Calculated properties

At the rev-vdW-DF2 level, CH3CH2CH2CH adsorbed on the N/Ti-terminated TiN(100) surface shows a shortest bond from adsorbate C to surface N of 1.46 Å, a shortest bond from adsorbate C to surface Ti of 2.18 Å and a longest C-C bond length within the adsorbate of 1.53 Å.